DFT results

Compound; Symmetry; System; Functional; Remark; Substitution energy [eV]
CuAu-ordered CuInS₂; P-4m2, #115; substitutional Zn on the Cu site, site fraction 1/8; PET-OMat-S (machine-learned potential); -; -0.30
2H-SiC; -; substitutional Cl on the C site, site fraction 1/18; GGA-PBEsol; -; 6.04
VCo2Sn; Fm-3m; Bi substituting for Sn, 1 in 8; r²SCAN; doubtful: it includes the strain energy of another functional's geometry; 1.60
nickel bromide NiBr₂; -; substitutional S on the Br site in a sheet, site fraction 1/24; LDA; doubtful: it includes the strain energy of another functional's geometry; 1.04
aluminum hafnium carbide Al₄Hf₂C₅; C2/m, #12; substitutional Mo on the Hf site, site fraction 1/6; GGA-PBEsol; doubtful: it includes the strain energy of another functional's geometry; 2.31
4Hb-TaSe₂; -; substitutional As on the Se site (site 1 of 2), site fraction 1/24; PET-MAD-S 1.6 (machine-learned potential); doubtful: it includes the strain energy of another functional's geometry; 1.03
rock-salt HfN; -; substitutional S on the N site, site fraction 1/16; GGA-PBE; doubtful; 2.90
GeSb₂Se₄; R3m, #160; substitutional Br on the Se site (next to 3 Ge), site fraction 1/16; rev-vdW-DF2; -; -0.33
ScCu₂N₂Cl; P-6m2, #187; substitutional Zr on the Sc site, site fraction 1/4; r²SCAN; -; -0.61
InAlO3; R3c; Si substituting for Al, 1 in 8; GGA-PBEsol; -; 2.22
Ti₂NbCN₂; P3m1, #156; substitutional B on the C site, site fraction 1/4; PET-OMAD-S (machine-learned potential); -; 0.68
indium scandium aluminum nitride In₃ScAl₂N₆; P31m, #157; substitutional Mg on the In site, site fraction 1/9; MACE-MPA-0 (machine-learned potential); -; -1.49